Within HSE06, the (11-20) surface of Sr6Pt2Au (P-31m) (11.1 Å film) is found to have a calculated band gap of 0.00 eV.